Computed values

LiBeN in P21/c | DFT-r2SCAN | VB1–VB2 splitting 0.31 eV
ZnTiF6 in R-3 | DFT-r2SCAN | VB1–VB2 splitting 0.00 eV
Rb3AuCl2 in I4/mmm, No. 139 | r2SCAN+rVV10 | VB1–VB2 splitting 1.05 eV
SrTi(AsO4)2 in C2/m, No. 12 | DFT-r2SCAN | VB1–VB2 splitting 0.12 eV